compound  symmetry  system  theory  remark  result
MoReS<sub>3</sub>Se  No. 10  atomically thin sheet, layer count 4  rev-vdW-DF2  -  density of states within about 0.2 eV of the Fermi level 0.508 states/eV per atom
ordered Mg<sub>0.5</sub>Hg<sub>0.5</sub>Se  No. 33  -  AM05  -  calculated widest gap near the Fermi level 0.849 eV; calculated gap between filled and empty levels 0.849 eV
Ta<sub>6</sub>Mo  -  (10-11) surface slab, ≈8-Å-thick layer, film plane {653} in the underlying cubic frame, outermost Ta exchanged for Nb  HSE12s  -  calculated band gap 0.00 eV
Sr<sub>2</sub>TaNbO<sub>6</sub>  No. 123  neutral Ta<sub>i</sub> defect, 30-atom supercell, referenced to the pure elements  DFT-HSE06  doubtful: it includes the strain energy of another functional's geometry  formation energy 7.97 eV
LiBaAlF<sub>6</sub>  No. 149  neutral Ne<sub>i</sub> defect, 27 atoms/cell  DD-RSH-CAM  -  calculated widest gap near the Fermi level 13.59 eV; calculated gap between filled and empty levels 13.59 eV
Mg<sub>2</sub>Y<sub>3</sub>Sc  -  (101) surface slab, ~14 Å slab cut parallel to {301} of the tetragonal parent structure, with In occupying the outermost Mg sites  BEEF-vdW  -  density of states within about 0.2 eV of the Fermi level 1.421 states/eV per atom
KPb<sub>2</sub>C<sub>2</sub>O<sub>6</sub>F  No. 194  atomically thin sheet, 1L  r2SCAN+D3(BJ)  -  hole mass (harmonic mean over directions) 1.938 m_e
W<sub>2</sub>RuPt  No. 139  (100) face, film thickness 3.9 Å  DFT (LDA)  -  density of states within about 0.2 eV of the Fermi level 0.814 states/eV per atom
Pd6ZnIn5  C2/m  Co substituting for Pd (next to 7 In, 6 Pd and 1 Zn), 1 in 12  r2SCAN+rVV10  -  density of states within about 0.4 eV of the Fermi level 0.322 states/eV per atom; spin polarisation near the Fermi level -5.54 %; largest spin moment on one atom 1.768 μB
ordered W<sub>0.5</sub>Mo<sub>0.5</sub>  -  (100) surface slab, approx. thickness 8 Å, Ru instead of the outermost Mo  DFT (LDA)  -  density of states within about 0.2 eV of the Fermi level 0.977 states/eV per atom
Bi<sub>2</sub>Sb<sub>4</sub>S<sub>4</sub>Te<sub>5</sub>  No. 8  atomically thin sheet, 1L  HSE12+SOC  -  electron affinity 4.84 eV
CoNi3Si4  Pmc21  -  DFT-r2SCAN  -  density of states within about 0.4 eV of the Fermi level 0.265 states/eV per atom
m-lanthanum niobate  -  Re<sub>Nb</sub> defect, 1-in-4 replacement  DFT-HSE06  -  lattice constant a 7.229 Å; lattice constant b 11.49 Å; lattice constant c 5.145 Å; mean distance from the doped site to its 4 nearest neighbours 1.878 Å; change in volume per atom -1.667 %
Ba<sub>2</sub>Pt<sub>3</sub>AuGa<sub>4</sub>  No. 115  Al<sub>Pt</sub> defect (4-fold site), 1-in-12 replacement  DFT-HSE06  -  density of states within about 0.4 eV of the Fermi level 0.470 states/eV per atom
CoPdSi  No. 129  (100) face, film thickness 14.0 Å  DFT-r2SCAN  -  surface energy 1.94 J/m²
Nb2Pd9Bi  P4/mmm  neutral Nb vacancy, 24-atom cell, from the pure elements  DFT-PBEsol  -  formation energy 1.67 eV
Cd<sub>4</sub>HgS<sub>2</sub>Se<sub>3</sub>  No. 160  (11-20) face, film thickness 8.5 Å  DFT-r2SCAN  -  surface energy 0.33 J/m²
La<sub>5</sub>Pb<sub>3</sub>S  No. 193  neutral H<sub>i</sub> defect, 36-atom supercell, referenced to the pure elements  vdW-DF3-opt2  doubtful: it includes the strain energy of another functional's geometry  formation energy -0.45 eV
In<sub>5</sub>Ga<sub>2</sub>As<sub>3</sub>Sb<sub>4</sub>  No. 8  neutral v<sub>As</sub> defect (next to 4 In), 42-atom supercell, referenced to the pure elements  MACE-MPA-0 (machine-learned potential)  -  formation energy 1.65 eV
NiCu<sub>5</sub>Al<sub>2</sub>  No. 123  neutral Al<sub>Cu</sub> defect (next to 4 Al, 6 Cu and 2 Ni), 32-atom supercell, referenced to the pure elements  r2SCAN+rVV10  -  formation energy -0.51 eV
Sc<sub>4</sub>BiTe<sub>3</sub>  No. 25  -  HISS  -  calculated band gap 0.00 eV
HoPtSi  No. 62  (100) face, film thickness 3.5 Å  DFT-PBEsol  -  mean distance to the nearest neighbour 2.516 Å; distance between the film's outermost nuclei 2.721 Å; shortest distance between two atoms 2.365 Å
Au<sub>6</sub>AgSn<sub>8</sub>  No. 148  (10-11) face, film thickness 13.1 Å  DFT-HSE06  -  calculated band gap 0.00 eV
BaLaAu4  I-4m2  (100) surface, 4.2 Å film  DFT-r2SCAN  -  mean distance to the nearest neighbour 2.953 Å; distance between the film's outermost nuclei 3.304 Å; shortest distance between two atoms 2.819 Å